Calculated properties

La2Pd4AlSn [P-3m1] by r2SCAN meta-GGA → N(E_F) with SOC 0.59 per eV per atom
MgNi3As2 [C2/m] by r2SCAN meta-GGA → mean Bader atomic volume of magnesium 6.0 Å3, mean Bader atomic volume of nickel 12.9 Å3, mean Bader atomic volume of arsenic 19.5 Å3
Gd2AuAl6Si4 [R-3m] by r2SCAN meta-GGA → B_0 88 GPa
BaAlNpO6 [P312] by r2SCAN meta-GGA → formation enthalpy -2.97 eV atom⁻¹